When a Cl atom (bonded to Sn; accepting an H bond from O; one of 3 alike) of intact adsorbed SnCl4 on amorphous HfO2 with 6.7 OH per nm² (coverage 0.84 per nm²) is calculated with r2SCAN+rVV10 (remark: one small patch, and a learned potential made the glass), the bonded Cl–Sn distance is 2.42 Å, the r(H···A) as hydrogen-bond acceptor from O–H is 2.21 Å and the height above the topmost non-hydrogen atom of the adsorbate-free surface is 0.6 Å.